Calculated properties

When ZnCdSn2O6 (R32) is calculated with DFT-HSE06 (remark: doubtful: the cell and its end members may not have kept one structure), the E_mix (ref. CdSnO3 and ZnSnO3, both R-3c) is 21.28 meV per atom.